Simulation summary

Compound & Case & Functional & Remark & Result \\
\hline
tBuNH2 adsorbed on hydroxylated monoclinic HfO2(-111), with 2.3 terminal OH and 2.3 bridging OH per nm² & coverage 0.76 × 10¹⁴ cm⁻², molecular state & r2SCAN+rVV10 & - & slab deformation energy 0.28 eV; adsorbate preparation energy 0.06 eV; E$_{int}$ between the deformed adsorbate and surface -1.95 eV; E$_c$^nl contribution to E$_{ads}$ -0.41 eV \\
clean Cu(111) vs. amorphous Ta$_2$O$_5$ with 4.7 OH/nm² & initial uptake of tetrakis(tert-butoxo)hafnium with no inhibitor, precursor pressure at the surface 10 Pa & transition-state theory on optB88-vdW//r2SCAN+rVV10 (no better than guessing on published processes) & r2SCAN+rVV10 missed its lab check on sticking probabilities; first steps on ideal surfaces, not a film's selectivity; one patch of a glass that a learned potential made; the limits are for a further step that takes 1 s or no time; the slab has a lower form; this approach missed its lab check on selectivity; uptake on Ta2O5 may be too high & lower bound on log10(r$_{uptake}$ on Cu(111) / r$_{uptake}$ on Ta$_2$O$_5$) at 250 °C -4.0; lower bound on log10(r$_{uptake}$ on Cu(111) / r$_{uptake}$ on Ta$_2$O$_5$) at 350 °C -6.5; upper limit of log10 of the uptake rate on Cu(111) over that on Ta$_2$O$_5$ at 250 °C -1.0; upper limit of log10 of the uptake rate on Cu(111) over that on Ta$_2$O$_5$ at 350 °C -2.1 \\
AlH$_3$I(ads) → AlH$_2$I(ads) + H(ads) on Al-terminated Al$_3$Ta(110) & - & optB88-vdW//rev-vdW-DF2 & this method puts whole depositions too far uphill & energy change of the surface reaction, each species adsorbed on its own 0.14 eV \\
WHCl$_5$* + H* -> WCl$_5$* + H$_2$* on W (110) & - & harmonic transition-state theory on rev-vdW-DF2 & this method missed its lab check on barriers; only an estimate, as no saddle converged & log10 of the reverse rate constant in s⁻¹ at 300 °C, per site at unit coverages -5.3 \\